Simulation summary

According to r²SCAN, a tungsten substitutional on molybdenum in Nb4MoSi3 in #15 (1-in-4 replacement) has a lattice constant a of 11.16 Å, a lattice constant b of 9.963 Å, a lattice constant c of 5.032 Å, a mean distance from the doped site to its 6 nearest neighbours of 2.571 Å and a change in volume per atom of 0.035 %.